First-principles data

Crystal & Symmetry & Method & D(EF) [per eV per atom] \\
\hline
AgAuSn2Se4 & No. 42 & r2SCAN+rVV10 & 0.15 \\
YPt3Al2 & P63/mmc & r²SCAN & 0.27 \\
YPd4Zn3 & No. 166 & r²SCAN & 0.41 \\
Mg3AlSn2 & No. 65 & r²SCAN & 0.36 \\